First-principles data

[DFT (PBEsol)] aluminium tetraoxycarbide (Cmc2_1), Pt_Al defect (site 1 of 3), 1 in 24: lattice constant a = 5.755 Å, lattice constant b = 8.683 Å, lattice constant c = 9.145 Å, mean distance from the doped site to its 4 nearest neighbours = 2.136 Å, change in volume per atom = 1.718 %